Compound	Space group	Theory	Formation energy [eV per atom]	lab value
H2Se4O9	P1	r2SCAN+rVV10	-0.80	-
CsAgCuNbTe4	Ama2	r2SCAN meta-GGA	-0.61	-
KLiO2	P6_3/mmc, #194	r2SCAN meta-GGA	-1.31	-
BaSrZr2SeS5	P2_1/m, #11	r2SCANh	-2.12	-
Cu2AlBTe4	I-4, #82	r2SCAN meta-GGA	-0.14	-
TaC	P6_3/mmc, #194	r2SCAN meta-GGA	-0.66	TaC (phase not stated): formation enthalpy = -144.1 kJ/mol (single crystal, 298.15 K, extrapolated to x = 1 from TaC_x data, oxygen bomb calorimetry)
CuBe2BS4	P-42m, #111	r2SCAN meta-GGA	-0.77	-
La3Ni2S7	I4/mmm, #139	r2SCAN meta-GGA	-1.65	-